{"compound": "rhombohedral CaNi₁₂B₆", "space_group": "R-3m", "system": "relaxed using the r2SCAN functional", "method": "LAK", "a-axis ρ₀λ figure of merit in the constant-mean-free-path approximation [×10⁻¹⁶ Ω m²]": 14.4, "ρ₀λ product along c (constant mean free path approximation) [×10⁻¹⁶ Ω m²]": 13.6, "resistivity × mean free path (constant MFP, based on direction-averaged conductivity) [×10⁻¹⁶ Ω m²]": 14.1}